{"compound": "zinc-blende gallium arsenide", "space_group": "F-43m", "system": "interstitial W, net spin 1 μB at charge +1 and 0 μB at charge 0", "method": "DD-r2SCAN", "remark": "from an extrapolated curve; such barriers missed their lab check, and real ones can be far lower", "ΔEb for hole capture, q = 0 (classical, from potential energy curves along the configuration coordinate) [eV]": 1.13}
{"compound": "4H-SiC", "space_group": "P63mc", "system": "N on C's site next to O on C's site, on the hexagonal site of C and the quasi-cubic site of C, net spin 0 μB at charge +1 and 1 μB at charge 0, in a metastable form at charge +1", "method": "HISS", "remark": "one charge is never the lowest (negative U); one vibration describes it poorly; from an extrapolated curve; such barriers missed their lab check, and real ones can be far lower", "classical electron capture barrier at charge +1 from the configuration coordinate diagram [eV]": 0.15, "ΔEb for e⁻ capture (Marcus), initial charge state +1 [eV]": 0.10}